Within WC, CoNiGeSi (space group Pmm2) (+2.4% uniaxial strain along [001], other dimensions held) is found to have a density of states within about 0.2 eV of the Fermi level of 0.534 states/eV per atom and a mean Fermi velocity of 3.083 10⁵ m/s.